{"formula": "HfZrTiS6", "sg": "Cm", "case": "sheet, 1 layer", "xc": "HSE06+D3", "ionisation energy [eV]": 6.78}
{"formula": "Cu2ZrS3", "sg": "C2/m", "case": "(001) surface, 19.2 Å film", "xc": "r2SCAN+rVV10", "ionisation energy [eV]": 4.81}
{"formula": "tetragonal Li6 S2 Se1 (101) surface", "sg": "I4/mmm", "case": "t_film = 11.9 Å", "xc": "DFT (r2SCAN)", "ionisation energy [eV]": 5.30}
{"formula": "Ga3Al2As5", "sg": "I-4m2", "case": "(100) surface, 4.0 Å film", "xc": "hybrid DFT (HSE06)", "ionisation energy [eV]": 5.88}
{"formula": "SnGeSi4", "sg": "I-4m2", "case": "(100) surface, 6.0 Å film, hydrogen-capped", "xc": "DFT (r2SCAN)", "ionisation energy [eV]": 4.68}
{"formula": "monoclinic Ga2 In6 Se7 Te1", "sg": "Cm", "case": "freestanding sheet, 2L", "xc": "r2SCAN+D3(BJ)", "remark": "doubtful", "ionisation energy [eV]": 5.61}
{"formula": "monoclinic Be2 S1 Se4 Zn3 (010) surface", "sg": "Cm", "case": "t_film = 3.8 Å", "xc": "DFT-PBEsol", "ionisation energy [eV]": 6.06}
{"formula": "hexagonal As1 Au1 Sr1 (11-20) surface", "sg": "P6_3/mmc", "case": "t_film = 6.7 Å", "xc": "hybrid DFT (HSE06)", "ionisation energy [eV]": 4.13}
{"formula": "orthorhombic C1 K1 N1 (001) surface", "sg": "Pmmn", "case": "t_film = 5.3 Å", "xc": "DFT (r2SCAN)", "ionisation energy [eV]": 6.64}
{"formula": "orthorhombic Cs1 O3 V1 (010) surface", "sg": "Pbcm", "case": "t_film = 18.2 Å", "xc": "DFT (LDA)", "ionisation energy [eV]": 6.00}
{"formula": "hexagonal Bi1 Cu1 Sr1 (11-20) surface", "sg": "P6_3/mmc", "case": "t_film = 4.6 Å", "xc": "HSE12", "ionisation energy [eV]": 4.16}
{"formula": "trigonal Br6 Li2 Pd1", "sg": "P-31m", "case": "freestanding sheet, 2L", "xc": "HSE06+D3", "ionisation energy [eV]": 7.84}
{"formula": "tetragonal Be1 Hg3 S4 (100) surface", "sg": "I-42m", "case": "t_film = 14.0 Å", "xc": "DFT (r2SCAN)", "ionisation energy [eV]": 6.54}
{"formula": "trigonal Cd1 Mg1 S1 Se1 (11-20) surface", "sg": "P3m1", "case": "t_film = 8.3 Å", "xc": "hybrid DFT (HSE06)", "ionisation energy [eV]": 6.84}
{"formula": "RbMgIrCl6", "sg": "P312", "case": "(11-20) surface, 12.5 Å film", "xc": "TASK", "ionisation energy [eV]": 6.46}
{"formula": "monoclinic Bi1 Sb1 Sn2 Te5 (010) surface", "sg": "Cm", "case": "t_film = 12.4 Å", "xc": "TM", "ionisation energy [eV]": 4.49}
{"formula": "monoclinic Bi2 S3 Sb2 Te3", "sg": "P2/m", "case": "freestanding sheet, 1-layer-thick film", "xc": "HISS", "ionisation energy [eV]": 5.47}
{"formula": "orthorhombic Cl2 Li1 O4 Sb3 (110) surface", "sg": "Amm2", "case": "t_film = 7.5 Å", "xc": "PBEsol+D3", "ionisation energy [eV]": 5.97}
{"formula": "orthorhombic As1 Ga2 Sb1 (100) surface", "sg": "Pmn2_1", "case": "t_film = 10.4 Å", "xc": "HISS", "ionisation energy [eV]": 5.33}
{"formula": "monoclinic Al1 Bi1 Ca2 O6 (010) surface", "sg": "P2_1/c", "case": "t_film = 8.4 Å", "xc": "TM", "ionisation energy [eV]": 5.84}
{"formula": "tetragonal Ca1 Cu2 Ge1 S4 (100) surface", "sg": "I-42m", "case": "t_film = 14.5 Å", "xc": "PBEsol+D3(BJ)", "ionisation energy [eV]": 5.04}
{"formula": "tetragonal Ga3 N1 P2 (100) surface", "sg": "I-4m2", "case": "t_film = 3.6 Å", "xc": "PBEsol+D3(BJ)", "ionisation energy [eV]": 4.98}
{"formula": "lapieite (CuNiSbS3)", "case": "(010) surface plane, t_film = 11.1 Å", "xc": "hybrid DFT (HSE06)", "ionisation energy [eV]": 5.65}
{"formula": "orthorhombic Bi2 Ca2 Cd1 (100) surface", "sg": "Cmc2_1", "case": "t_film = 4.7 Å", "xc": "hybrid DFT (HSE06)", "ionisation energy [eV]": 4.58}
{"formula": "α-Rb2Te (010) surface", "sg": "Pnma", "case": "t_film = 8.2 Å", "xc": "vdW-DF3-opt2", "ionisation energy [eV]": 3.50, "experiment": "Rb2Te (phase not stated): ionisation energy 3.7 eV (photoemission threshold)"}
{"formula": "orthorhombic I5 Li2 Rb3 (010) surface", "sg": "Immm", "case": "t_film = 6.1 Å", "xc": "DFT (r2SCAN)", "ionisation energy [eV]": 5.73}
{"formula": "tetragonal Ga2 Te5 (101) surface", "sg": "I4/m", "case": "t_film = 20.6 Å", "xc": "DFT (r2SCAN)", "ionisation energy [eV]": 5.43}
{"formula": "orthorhombic Ag2 Ge1 S2 Te1 (010) surface", "sg": "Imm2", "case": "t_film = 11.9 Å", "xc": "PBEsol+D3(BJ)", "ionisation energy [eV]": 4.99}
{"formula": "orthorhombic H1 N1 Sr1 (001) surface", "sg": "Cmcm", "case": "t_film = 16.3 Å", "xc": "HISS", "ionisation energy [eV]": 3.55}
{"formula": "monoclinic S2 Sb1", "sg": "C2/m", "case": "freestanding sheet, 2L", "xc": "DFT (LDA)", "ionisation energy [eV]": 4.91}
{"formula": "PbCO2Cl", "sg": "C2/m", "case": "(110) surface, 16.6 Å film", "xc": "DFT (LDA)", "ionisation energy [eV]": 6.79}
{"formula": "monoclinic Si (010) surface", "sg": "P2_1/m", "case": "slab thickness 3.8 Å, H-passivated", "xc": "DFT (LDA)", "ionisation energy [eV]": 5.70}